DFT results

| Formula | Space group | Functional | Remark | Threshold energy for direct absorption of 1 per micrometer [eV] | Computed offset of the absorption onset above the band gap [eV] | Threshold energy for direct absorption of 10 per micrometer [eV] | Coefficient of direct absorption for 589 nm light [per μm] | Theoretical maximum power conversion efficiency of a 0.5 μm thick solar cell from direct absorption [%] |
|---|---|---|---|---|---|---|---|---|
| fergusonite YNbO$_{4}$ | - | r2SCAN shifted to the HSE06 gap | - | 5.39 | 0.15 | 5.69 | 0.00 | 0.0 |
| SrLa$_{2}$Br$_{8}$ | C2/m | r2SCAN+rVV10 shifted to the HSE06 gap | - | 4.51 | 0.18 | 4.88 | 0.00 | 0.0 |
| KTlHgF$_{6}$ | P312 | r2SCAN shifted to the HSE06 gap | - | 4.76 | 0.60 | 6.00 | 0.00 | 0.0 |
| alpha-PbGe$_{4}$O$_{9}$ | - | r2SCAN shifted to the HSE06 gap | - | 5.26 | 0.15 | 5.70 | 0.00 | 0.0 |
| Li$_{2}$RaSiS$_{4}$ | I$\bar{4}$2m | r2SCAN shifted to the HSE06 gap | - | 4.93 | 1.10 | 5.07 | 0.00 | 0.0 |
| La$_{3}$SbO$_{7}$ | Cmcm | r2SCAN shifted to the HSE06 gap | - | 5.13 | 0.60 | 5.57 | 0.00 | 0.0 |
| GdMoO4Cl | C2/m | r2SCAN shifted to the HSE06 gap | - | 4.50 | 0.58 | 5.07 | 0.00 | 0.0 |
| C$_{11}$H$_{12}$O$_{4}$ | P$\bar{1}$ | r2SCAN+rVV10 shifted to the HSE06 gap | - | 4.30 | 0.06 | 4.30 | 0.00 | 0.0 |
| C$_{14}$H$_{14}$Cl$_{2}$N$_{4}$Zn | P2$_{1}$ | r2SCAN+rVV10 shifted to the HSE06 gap | - | 5.29 | 0.01 | 5.39 | 0.00 | 0.0 |
| SrBiO$_{2}$(NO$_{3}$) | Cm | r2SCAN shifted to the HSE06 gap | - | 3.52 | 0.25 | 5.17 | 0.00 | 1.1 |
| AlCrF$_{6}$ | P$\bar{3}$1c | r2SCAN+U shifted to the HSE06 gap | - | 6.00 | 0.07 | 8.05 | 0.00 | 0.0 |
| K$_{2}$Fe(SO$_{4}$)F$_{3}$ | Pbcn | r2SCAN+U shifted to the HSE06 gap | - | 4.09 | 0.01 | 4.28 | 0.00 | 0.0 |
| Ba$_{2}$B$_{2}$O$_{5}$ | P2$_{1}$/c | r2SCAN shifted to the HSE06 gap | - | 6.33 | 0.64 | 6.80 | 0.00 | 0.0 |
| BaTeF$_{6}$ | C2/m | r2SCAN shifted to the HSE06 gap | - | 5.65 | 0.00 | 5.74 | 0.00 | 0.0 |
| C$_{13}$H$_{32}$Br$_{2}$N$_{2}$O$_{2}$ | P1 | r2SCAN+rVV10 shifted to the HSE06 gap | - | 6.27 | 0.11 | 6.65 | 0.00 | 0.0 |
| C$_{14}$H$_{13}$NO$_{4}$ | Pc | r2SCAN+rVV10 shifted to the HSE06 gap | - | 3.80 | 0.11 | 4.45 | 0.00 | 0.3 |
| Cs$_{2}$Li$_{14}$Pb$_{3}$O$_{14}$ | Immm | r2SCAN shifted to the HSE06 gap | - | 3.63 | 0.24 | 4.08 | 0.00 | 0.7 |
| CsRbSiSe$_{3}$ | C2/m | r2SCAN+rVV10 shifted to the HSE06 gap | - | 3.58 | 0.51 | 4.13 | 0.00 | 1.0 |
| NaHoCl4 | P2/c | r2SCAN+rVV10 shifted to the HSE06 gap | 4f levels left out | 6.35 | 0.16 | 6.62 | 0.00 | 0.0 |
| LaGa$_{2}$AlS$_{6}$ | C2/c | r2SCAN shifted to the HSE06 gap | - | 3.36 | 0.13 | 3.84 | 0.00 | 1.7 |
| Rb$_{2}$Zn$_{3}$Se$_{4}$ | Ibam | r2SCAN+rVV10 shifted to the HSE06 gap | - | 3.24 | 0.04 | 4.12 | 0.00 | 2.6 |
| Cs$_{3}$K$_{3}$HgF$_{8}$ | R$\bar{3}$m | r2SCAN shifted to the HSE06 gap | - | 6.17 | 1.00 | 6.51 | 0.00 | 0.0 |
| SrCd(SO$_{4}$)$_{2}$ | P$\bar{3}$ | r2SCAN shifted to the HSE06 gap | - | 7.14 | 0.78 | 7.75 | 0.00 | 0.0 |
| Ca2FeAsO6 | P4mm | r2SCAN+U shifted to the HSE06 gap | - | 4.14 | 0.24 | 4.49 | 0.00 | 0.0 |
| C$_{8}$H$_{20}$Cl$_{3}$NPd | C2/m | r2SCAN+rVV10 shifted to the HSE06 gap | - | 3.71 | 0.36 | 4.31 | 0.00 | 0.4 |
| Ca$_{2}$BeMnO$_{5}$ | Cmc2$_{1}$ | r2SCAN+U shifted to the HSE06 gap | - | 3.45 | 0.52 | 3.89 | 0.00 | 1.2 |
| Rb$_{6}$Br$_{2}$Cl$_{3}$F | C2/m | r2SCAN+rVV10 shifted to the HSE06 gap | - | 5.83 | 0.07 | 6.92 | 0.00 | 0.0 |
| C$_{16}$H$_{12}$FNO$_{2}$S | P$\bar{1}$ | r2SCAN+rVV10 shifted to the HSE06 gap | - | 4.19 | 0.02 | 4.20 | 0.00 | 0.0 |
| U(PO$_{4}$)F$_{2}$ | Pmmn | r2SCAN+rVV10 shifted to the HSE06 gap | - | 5.79 | 1.66 | 5.85 | 0.00 | 0.0 |
| C$_{16}$H$_{9}$MnO$_{6}$ | P$\bar{1}$ | r2SCAN+rVV10 shifted to the HSE06 gap | - | 3.59 | 0.05 | 3.68 | 0.00 | 0.9 |
| Na$_{2}$UB$_{2}$O$_{7}$ | C2/c | r2SCAN shifted to the HSE06 gap | - | 4.56 | 0.50 | 5.02 | 0.00 | 0.0 |
| lead feldspar (PbAl$_{2}$Si$_{2}$O$_{8}$) | C2/c | r2SCAN shifted to the HSE06 gap + SOC | - | 5.47 | 0.06 | 5.64 | 0.00 | 0.0 |